Simulation summary

formula & symmetry & theory & remark & result \\
\hline
AsISe$_2$Sr$_4$ & P2/m & DFT (PBEsol) & - & hole effective mass m$_h$* harmonically averaged over directions 0.381 m_e; isotropic shear modulus μ (Hill approximation) 24.14 GPa; E$_{Hill}$ 59.94 GPa; largest normal-mode wavenumber at the simulation cell's Brillouin-zone center 167.4 cm^-1; ν$_H$ 0.241; longitudinal sound velocity v$_l$ (polycrystalline) 3.905 km/s \\
CsMgSb & P4/nmm & TASK & - & hole effective mass m$_h$* harmonically averaged over directions 0.642 m_e \\
AlAsO$_6$Sr$_2$ & Fm$\bar{3}$m & r2SCAN meta-GGA & doubtful & hole effective mass m$_h$* harmonically averaged over directions 0.968 m_e \\
F$_6$InLa & Fm$\bar{3}$m & r2SCAN meta-GGA & doubtful & hole effective mass m$_h$* harmonically averaged over directions 1.431 m_e \\
magnesium metasilicate (MgSiO$_3$) & R32 & r2SCAN meta-GGA & - & hole effective mass m$_h$* harmonically averaged over directions 2.783 m_e \\
Cl$_2$Cs$_4$I$_3$Tl & P1 & DFT (PBEsol) & doubtful & hole effective mass m$_h$* harmonically averaged over directions 4.781 m_e \\
Cd$_2$Mg$_2$SSe$_2$Te & Amm2 & GLLB-SC & - & hole effective mass m$_h$* harmonically averaged over directions 0.447 m_e \\
Ca$_2$CdO$_3$ & Immm & r2SCAN meta-GGA & doubtful & hole effective mass m$_h$* harmonically averaged over directions 1.165 m_e \\
Cu$_8$O$_3$Se & F$\bar{4}$3m & DFT (PBEsol) & - & hole effective mass m$_h$* harmonically averaged over directions 0.396 m_e; largest normal-mode wavenumber at the simulation cell's Brillouin-zone center 724.9 cm^-1 \\
Au$_3$CsRb$_2$ & P4/mmm & TASK & - & hole effective mass m$_h$* harmonically averaged over directions 0.293 m_e \\
Mg$_3$S$_4$TeZn$_2$ & P1 & r2SCAN meta-GGA & - & hole effective mass m$_h$* harmonically averaged over directions 0.674 m_e; largest normal-mode wavenumber at the simulation cell's Brillouin-zone center 349.1 cm^-1; enthalpy of mixing ΔH$_{mix}$ from the I$\bar{4}$ end members Zn$_5$S$_4$Te and Mg$_5$S$_4$Te 19.46 meV per atom \\
Cd3HgS3Se & P3m1 & MVS & - & hole effective mass m$_h$* harmonically averaged over directions 0.437 m_e \\
AgAl$_3$As$_2$Se$_2$ & P$\bar{4}$m2 & DFT-LDA & - & hole effective mass m$_h$* harmonically averaged over directions 0.297 m_e; isotropic shear modulus μ (Hill approximation) 26.99 GPa; E$_{Hill}$ 71.95 GPa; elastic constant C$_{11}$ 118.6 GPa; elastic constant C$_{12}$ 36.40 GPa \\
Ag$_2$Rb$_2$SeTe & P$\bar{6}$m2 & r2SCAN meta-GGA & doubtful: the gap is so narrow that the bands may be inverted & hole effective mass m$_h$* harmonically averaged over directions 0.175 m_e \\
Ge$_4$N$_8$SiZr & R3m & mBJ & - & hole effective mass m$_h$* harmonically averaged over directions 0.770 m_e \\
Al$_2$Mg$_3$O$_6$ & R3m & DFT (PBEsol) & - & hole effective mass m$_h$* harmonically averaged over directions 3.004 m_e; isotropic shear modulus μ (Hill approximation) 54.28 GPa; E$_{Hill}$ 146.2 GPa; elastic constant C$_{11}$ 237.3 GPa; elastic constant C$_{12}$ 147.6 GPa \\